First-principles data

Compound; System; Theory; Remark; Result
gas-phase reaction SbMe2(NMe2) → SbMe2 + NMe2; -; ωB97M(2)//PBE0-D3(BJ); not checked against measurements; ΔH_diss(298 K) of the bond 229.8 kJ mol⁻¹
gas-phase reaction TiCl3(hmds) → TiCl3 + hmds; hmds: bis(trimethylsilyl)amido; ωB97M-V//PBE0-D3(BJ); "not checked against measurements; unsure, as CCSD(T) disagrees"; "ΔH_diss(298 K) of the bond 345.4 kJ mol⁻¹; ΔGr at 298 K and 1 bar 281 kJ mol⁻¹; ΔGr at 500 K and 1 bar 237 kJ mol⁻¹; ΔGr at 700 K and 1 bar 193 kJ mol⁻¹"
gas-phase reaction NbO(NMe2)3 → NbO(NMe2)2 + NMe2; -; r2SCAN-D4//PBE0-D3(BJ); not checked against measurements; ΔH_diss(298 K) of the bond 327.9 kJ mol⁻¹
gas-phase reaction SnMe3(iPr-amd) → SnMe3 + iPr-amd; iPr-amd: N,N'-diisopropylacetamidinato; PBE0-D3(BJ); not checked against measurements; "ΔH_diss(298 K) of the bond 292.3 kJ mol⁻¹; reaction entropy ΔSr (298 K, 1 bar) 210 J/(mol K)"
gas-phase reaction BiH2(SMe) → BiH2 + SMe; -; ωB97M(2)//PBE0-D3(BJ); not checked against measurements; ΔH_diss(298 K) of the bond 208.5 kJ mol⁻¹
gas-phase reaction TeMe(OH) → TeMe + OH; -; PBE0-D3(BJ); "not checked against measurements; spin-orbit coupling is treated only roughly"; "ΔH_diss(298 K) of the bond 252.6 kJ mol⁻¹; reaction entropy ΔSr (298 K, 1 bar) 131 J/(mol K)"
gas-phase reaction Zr(NMe2)3(OAc) → Zr(NMe2)3 + OAc; -; r2SCAN-D4//PBE0-D3(BJ); "not checked against measurements; the functionals disagree widely"; ΔH_diss(298 K) of the bond 505.4 kJ mol⁻¹
gas-phase reaction Cu(hfac)(PEt3) → Cu(hfac) + PEt3; hfac: hexafluoroacetylacetonato; ωB97M(2)//PBE0-D3(BJ); this method missed its lab check; ΔH_diss(298 K) of the bond 219.6 kJ mol⁻¹
gas-phase reaction RuCpCl(CO)2 → RuCp(CO)2 + Cl; -; r2SCAN-D4//PBE0-D3(BJ); not checked against measurements; ΔH_diss(298 K) of the bond 323.4 kJ mol⁻¹
gas-phase reaction TaF4(NEtMe) → TaF4 + NEtMe; -; r2SCAN-D4//PBE0-D3(BJ); not checked against measurements; ΔH_diss(298 K) of the bond 341.6 kJ mol⁻¹
gas-phase reaction AlHCl2 → AlHCl + Cl; -; PBE0-D3(BJ); not checked against measurements; "ΔH_diss(298 K) of the bond 480.1 kJ mol⁻¹; reaction entropy ΔSr (298 K, 1 bar) 135 J/(mol K)"
gas-phase reaction Zr(iPr)Cl3 → ZrCl3 + iPr; -; PBE0-D3(BJ); not checked against measurements; "ΔH_diss(298 K) of the bond 252.5 kJ mol⁻¹; reaction entropy ΔSr (298 K, 1 bar) 174 J/(mol K)"
the gas-phase reaction TiCl3(NHtBu) → TiCl3 + NHtBu; -; r2SCAN-D4//PBE0-D3(BJ); not checked against measurements; ΔH_diss(298 K) of the bond 331.8 kJ mol⁻¹
gas-phase reaction Si(OMe)3(OtBu) → Si(OMe)2(OtBu) + OMe; -; PBE0-D3(BJ); not checked against measurements; "ΔH_diss(298 K) of the bond 487.7 kJ mol⁻¹; reaction entropy ΔSr (298 K, 1 bar) 185 J/(mol K)"
gas-phase reaction B(NMe2) → B + NMe2; -; ωB97M(2)//PBE0-D3(BJ); not checked against measurements; ΔH_diss(298 K) of the bond 512.5 kJ mol⁻¹
gas-phase reaction Cu(hfac)(NCMe) → Cu(hfac) + MeCN; NCMe: acetonitrile, hfac: hexafluoroacetylacetonato; ωB97M-V//PBE0-D3(BJ); this method missed its lab check; "ΔH_diss(298 K) of the bond 125.7 kJ mol⁻¹; ΔGr at 298 K and 1 bar 90 kJ mol⁻¹; ΔGr at 500 K and 1 bar 63 kJ mol⁻¹; ΔGr at 700 K and 1 bar 36 kJ mol⁻¹"